Simulation summary

Mn + Cs system (two neutral atoms in free space), lowest electronic state found, the interaction energy over the bare nuclei's repulsion by scalar-relativistic r2SCAN (remark: not checked against measurements) -> screening function at an interatomic distance of 0.7 Å 0.0232, screening function at an interatomic distance of 0.8 Å 0.0166, screening function at an interatomic distance of 0.9 Å 0.0118, screening function at an interatomic distance of 1 Å 0.00820, screening function at an interatomic distance of 1.1 Å 0.00585, screening function at an interatomic distance of 1.2 Å 0.00426
Br + Ta system (two neutral atoms in free space), lowest electronic state found, the interaction energy over the bare nuclei's repulsion by scalar-relativistic r2SCAN (remark: not checked against measurements) -> screening function at an interatomic distance of 0.35 Å 0.0831, screening function at an interatomic distance of 0.4 Å 0.0647, screening function at an interatomic distance of 0.45 Å 0.0513, screening function at an interatomic distance of 0.5 Å 0.0410, screening function at an interatomic distance of 0.6 Å 0.0257, screening function at an interatomic distance of 0.7 Å 0.0167
an isolated pair of neutral In and Hf atoms, lowest electronic state found, the interaction energy over the bare nuclei's repulsion by scalar-relativistic r2SCAN (remark: not checked against measurements; lacks spin-orbit coupling, which matters here) -> screening function at an interatomic distance of 1.8 Å 0.000347, screening function at an interatomic distance of 2 Å 0.000147, screening function at an interatomic distance of 2.2 Å 3.42e-05, screening function at an interatomic distance of 2.4 Å -2.99e-05, screening function at an interatomic distance of 2.6 Å -6.7e-05
Kr + Sr system (two neutral atoms in free space), lowest electronic state found, the interaction energy over the bare nuclei's repulsion by scalar-relativistic r2SCAN (remark: not checked against measurements) -> screening function at an interatomic distance of 0.7 Å 0.0244, screening function at an interatomic distance of 0.8 Å 0.0176, screening function at an interatomic distance of 0.9 Å 0.0131, screening function at an interatomic distance of 1 Å 0.00997, screening function at an interatomic distance of 1.1 Å 0.00760, screening function at an interatomic distance of 1.2 Å 0.00585
Hf + Ir system (two neutral atoms in free space), lowest electronic state found, the interaction energy over the bare nuclei's repulsion by scalar-relativistic r2SCAN (remark: not checked against measurements) -> screening function at an interatomic distance of 0.45 Å 0.0413, screening function at an interatomic distance of 0.5 Å 0.0323, screening function at an interatomic distance of 0.6 Å 0.0196, screening function at an interatomic distance of 0.7 Å 0.0123, screening function at an interatomic distance of 0.8 Å 0.00795, screening function at an interatomic distance of 0.9 Å 0.00517
an isolated pair of neutral Ni and Ba atoms, lowest electronic state found, the interaction energy over the bare nuclei's repulsion by scalar-relativistic r2SCAN (remark: not checked against measurements) -> screening function at an interatomic distance of 0.7 Å 0.0219, screening function at an interatomic distance of 0.8 Å 0.0148, screening function at an interatomic distance of 0.9 Å 0.00984, screening function at an interatomic distance of 1 Å 0.00651, screening function at an interatomic distance of 1.1 Å 0.00432, screening function at an interatomic distance of 1.2 Å 0.00288
Tc + Ta system (two neutral atoms in free space), lowest electronic state found, the interaction energy over the bare nuclei's repulsion by scalar-relativistic r2SCAN (remark: not checked against measurements) -> screening function at an interatomic distance of 0.8 Å 0.0108, screening function at an interatomic distance of 0.9 Å 0.00711, screening function at an interatomic distance of 1 Å 0.00464
H + Ti system (two neutral atoms in free space), lowest electronic state found, the interaction energy over the bare nuclei's repulsion by scalar-relativistic r2SCAN (remark: not checked against measurements; r2SCAN's free Ti atom has a configuration that isn't the lowest in CCSD(T)) -> screening function at an interatomic distance of 0.35 Å 0.199, screening function at an interatomic distance of 0.4 Å 0.162, screening function at an interatomic distance of 0.45 Å 0.132, screening function at an interatomic distance of 0.5 Å 0.108, screening function at an interatomic distance of 0.6 Å 0.0736, screening function at an interatomic distance of 0.7 Å 0.0514